First-principles data

transition-state theory on ωB97M-V//r²SCAN+rVV10 predicts that the ligand transfer F* + Al(CH3)3 → CH3* + AlF(CH3)2, which hands CH3 to a top Hf atom (originally bonded to 6 F) on HfF4 (100) surface (1.52 nm² surface cell) (remark: r2SCAN+rVV10 missed its lab check on barriers; a higher saddle may lie on the way; the products lie above the transition state) has a log10 of the rate constant (s⁻¹) from the adsorbed state at 150 °C of 11.6, a log10 of the rate constant (s⁻¹) from the adsorbed state at 250 °C of 11.8 and a log10 of the rate constant (s⁻¹) from the adsorbed state at 350 °C of 12.0.
transition-state theory on HSE06-D3(BJ)//r²SCAN+rVV10 with a ωB97M-V cluster correction gives the reaction Si-H* + TiCl4 → Si-TiCl3* + HCl (ligand exchange on a hydrogen-ended surface) on (2×1)-reconstructed Si0.5Ge0.5(100) surface with each dimer atom capped by a single hydrogen atom (1.22 nm² surface cell) (remark: not checked against measurements; one random arrangement of the alloy) a log10 of the rate constant in s⁻¹ from the adsorbed state at 300 °C of -1.2 and a log10 of the rate constant in s⁻¹ from the adsorbed state at 400 °C of 0.9.
transition-state theory on rev-vdW-DF2//r²SCAN+rVV10 predicts that the etch step *AlCl + *Cl → AlCl2(g) (the Al is an adatom, and takes Cl from the terrace) on Cl-covered NiAl(110) (4.3 Cl/nm² on the terrace) (0.92 nm² surface cell) (remark: not checked against measurements; a higher saddle may lie on the way; the products lie above the transition state) has a log10 of the rate constant for crossing the barrier (in s⁻¹) at 25 °C of 11.8, a log10 of the rate constant for crossing the barrier (in s⁻¹) at 250 °C of 12.1 and a log10 of the rate constant for crossing the barrier (in s⁻¹) at 600 °C of 12.3.
transition-state theory on r²SCAN+rVV10 gives the etch step (*N)2(*NH)Si(NH2) + HF(g) + HF(g) → (*N)(*NH)SiF(NH2) + *NH + HF(g) (HF breaking the Si-N back bond (to *N), with a second HF as the proton's relay) on a-Si3N4 surface model with 4.3 NH2 sites and 4.3 NH sites per nm² (Si center with Si-N distances of 1.71, 1.71, 1.81 and 1.85 Å before reaction, 1.81 Å bond cleaved, 1.16 nm² simulation cell) (remark: this method missed its lab check on barriers; a higher saddle may lie on the way; a lower adsorbed state, with the proton already passed, may exist; a proton is already shared or passed in the adsorbed state; its edge-sharing tetrahedra may be unusually reactive; one patch of a glass that a learned potential made; one site of one small amorphous model; the surface is metastable, as it has a lower form) a log10 of the rate constant in s⁻¹ for reaction from the adsorbed state at 25 °C of -13.5, a log10 of the rate constant in s⁻¹ for reaction from the adsorbed state at 250 °C of -2.3 and a log10 of the rate constant in s⁻¹ for reaction from the adsorbed state at 600 °C of 3.6.
transition-state theory on RPBE//r²SCAN+rVV10 predicts that the reaction C2H5* → H* + C2H4(g) (β-hydride elimination; the group's β H atom goes to a surface As atom that is bonded to its site) at two bonded surface atoms (Ga-C2H5 and bare As) on otherwise clean GaAs(110) surface (1.35 nm² surface cell) (remark: not checked against measurements) has a log10 of the rate constant in s⁻¹ at 400 °C of 1.5, a log10 of the rate constant in s⁻¹ at 550 °C of 3.6 and a log10 of the rate constant in s⁻¹ at 700 °C of 5.0.
transition-state theory on RPBE//r²SCAN+rVV10 gives the reaction O-H* + O-GaMe2* → (O)2GaMe* + CH4 (later ligand exchange; following O-H* + GaMe3 → O-GaMe2* + CH4; the grafted Ga is bonded to one O and one OH of the surface) on hydroxyl-covered β-Ga2O3(010) surface bearing 5.8 terminal and 5.8 bridging OH groups nm⁻² (1.37 nm² surface cell) (remark: r2SCAN+rVV10 missed its lab check on barriers) a log10 of the rate constant in s⁻¹ at 100 °C of 6.3, a log10 of the rate constant in s⁻¹ at 200 °C of 7.8, a log10 of the rate constant in s⁻¹ at 300 °C of 8.8 and a log10 of the rate constant in s⁻¹ at 400 °C of 9.6.
transition-state theory on RPBE//r²SCAN+rVV10 predicts that the reaction O-H* + O-Ta(NMe2)4* → (O)2Ta(NMe2)3* + HNMe2 (later ligand exchange; following O-H* + Ta(NMe2)5 → O-Ta(NMe2)4* + HNMe2; the grafted Ta is bonded to two O of the surface) on amorphous InGaZnO4 surface with an OH density of 6.9 nm⁻² (1.16 nm² surface cell) (remark: r2SCAN+rVV10 missed its lab check on barriers; a higher saddle may lie on the way; one patch of a glass that a learned potential made; the products lie above the transition state) has a log10 of the rate constant in s⁻¹ at 100 °C of -3.0, a log10 of the rate constant in s⁻¹ at 200 °C of 0.2, a log10 of the rate constant in s⁻¹ at 300 °C of 2.2 and a log10 of the rate constant in s⁻¹ at 400 °C of 3.7.
transition-state theory on HSE06-D3(BJ)//r²SCAN+rVV10 predicts that the reaction Sb (adatom) + Si (top layer) → Sb (top layer) + Si (adatom) (an adatom's exchange into the top layer) on unpassivated, adsorbate-free Si(001) surface, 2×1 (2.36 nm² surface cell) (remark: not checked against measurements; a bare dimer is flat rather than buckled in some state; its electronic state is in doubt; other bonds change too) has a log10 of the rate constant in s⁻¹ at 400 °C of 0.1, a log10 of the rate constant in s⁻¹ at 600 °C of 3.2, a log10 of the rate constant in s⁻¹ at 800 °C of 5.1 and a log10 of the rate constant in s⁻¹ at 1000 °C of 6.4.
transition-state theory on RPBE//r²SCAN+rVV10 gives the reaction O-Ru(EtCp)* + H2O → O-Ru(OH)* + EtCpH (co-reactant's ligand exchange; following O-H* + Ru(EtCp)(dmpd) → O-Ru(EtCp)* + Hdmpd; the grafted Ru is bonded to one O and one OH of the surface; dmpd = 2,4-dimethylpentadienyl) on α-cristobalite SiO2(101) surface with a single-silanol density of 4.9 nm⁻² (1.63 nm² surface cell) (remark: r2SCAN+rVV10 missed its lab check on barriers; a lower path may exist; a spin crossing wasn't calculated; the products lie above the transition state) a log10 of the rate constant in s⁻¹ from the adsorbed state at 300 °C of 3.6 and a log10 of the rate constant in s⁻¹ from the adsorbed state at 400 °C of 4.8.
transition-state theory on ωB97M-V//r²SCAN+rVV10 predicts that the etch step *OH + *OH → *O + H2O(g) (H2O forming from OH and a neighbouring OH; once the site has reacted with 2 HBr) on clean TiO2-terminated (001) surface of tetragonal SrTiO3 (1.21 nm² surface cell) (remark: not checked against measurements; the initial surface may have a lower form; the products lie above the transition state) has a log10 of the rate constant for crossing the barrier (in s⁻¹) at 25 °C of -4.4, a log10 of the rate constant for crossing the barrier (in s⁻¹) at 250 °C of 3.0 and a log10 of the rate constant for crossing the barrier (in s⁻¹) at 600 °C of 6.9.
transition-state theory on ωB97M-V//r²SCAN+rVV10 gives the reaction H* + H* → H2(g) (recombinative desorption) at two bonded surface atoms (Ga-H and N-H) on otherwise clean Al0.25Ga0.75N(10-10) surface (1.29 nm² surface cell) (remark: r2SCAN+rVV10 missed its lab check on barriers; one random arrangement of the alloy) a log10 of the rate constant in s⁻¹ at 700 °C of 0.1, a log10 of the rate constant in s⁻¹ at 900 °C of 2.4 and a log10 of the rate constant in s⁻¹ at 1100 °C of 4.0.
transition-state theory on r²SCAN+rVV10 gives the reaction SiH3Cl(g) → SiH3* + Cl* (dissociative adsorption; SiH3 goes to the Si rest atom and Cl to the Si adatom) at an adatom and the nearest rest atom (bare Si and bare Si) on clean Si(111)-2×2 with adatoms (1.54 nm² supercell) (remark: this method missed its lab check on barriers) a log10 of the rate constant (s⁻¹) for reaction from the adsorbed state at 800 °C of 10.4 and a log10 of the rate constant (s⁻¹) for reaction from the adsorbed state at 1000 °C of 10.5.